Computed values

Calculations on interstitial Cu at the Ga core of the Lomer edge dislocation in gallium arsenide (GaAs) (#216) (Burgers vector 1/2⟨110⟩, line along ⟨110⟩, glide plane (001), core structure: 5/7 ring, one defect per 16.0 Å of line) with r2SCAN (remark: the crystal between the cell's cores is strongly sheared) yield a nearest-neighbour distance of Cu in the bulk, charge state +1 of 2.50 Å and a Löwdin charge of Cu in the bulk, charge state +1 of 0.84 e.